We ran PBEsol+D3(BJ) on Bi₂Sr₂O₂S₃ [C2/m, #12] (remark: doubtful: it includes the strain energy of another functional's geometry) and found that its formation energy from the elements is -1.7 eV/atom.
When ordered Cs₀.₅Rb₂.₅CO₃F [Pm, #6] is calculated with r2SCAN (remark: without LO-TO splitting), the top zone-centre optical mode is 1405 cm^-1.
We ran mBEEF on ordered Ta₀.₅Nb₀.₅Ru₂Pt [I4/mmm, #139] and found that its DOS near EF (about ±0.2 eV) is 0.677 states/eV per atom.
We ran HISS on Ga₃ZrHf₂ [Cmmm, #65] (biaxial ε∥ = +1.5%, (001) plane) and found that its V/N is 19 Å³/atom.
We ran PBEsol on GaAlIn₂N₃P [Cm, #8] and found that its formation energy from the elements is -0.3 eV/atom.
When InPdSb [P3m1, #156] is calculated with SevenNet-l3i5 (machine-learned potential) (remark: doubtful: it relaxed to a cell whose proportions differ from the given one's by over 8%; without LO-TO splitting), the top zone-centre optical mode is 161 cm^-1.
We ran PBEsol on K2SF4Cl2 [I4/m] and found that its formation energy from the elements is -1.8 eV/atom.
Measurements on Cu2Sb (P4/nmm) find a formation enthalpy of -11.7 kJ/mol (298 K). When Cu₂Sb [Fm3̄m, #225] is calculated with r2SCAN, the formation energy from the elements is 0.1 eV/atom.
We ran SCAN0 on PbHg₂GeP₄ [I4̄, #82] and found that its V/N is 24 Å³/atom.
When TiMgO3 (R-3) is measured, the band gap is 3.7 eV (geikielite). We ran LDA on ilmenite TiMgO₃ and found that its theoretical electronic band gap is 3.5 eV.
We ran r²SCAN+rVV10 on ordered MoPtSe₃.₅Te₀.₅ [P3m1, #156] (with the lattice vectors of Zr₂Pt₂Se₇Te) and found that its theoretical electronic band gap is 0.0 eV.
We ran PBEsol on CsGeTeS₂ [P1, #1] (with the lattice vectors of CsSnTeS₂) (remark: without LO-TO splitting) and found that its top zone-centre optical mode is 406 cm^-1.